Simulation summary

PBEsol on HSE06 geometries predicts that interstitial Fe in diamond cubic Si (Fd-3m) (charge 0, spin 1, about Td symmetry, nucleus: Si with 4 Si at 2.35 to 2.36 Å, 4.72 Å from the atom with the most spin, mean of 4 alike) (remark: the isotropic part lacks core polarization) has an A_iso(²⁹Si) of 1.08 MHz and an A_dip(²⁹Si) (A∥ = A_iso + 2A_dip) of -0.18 MHz.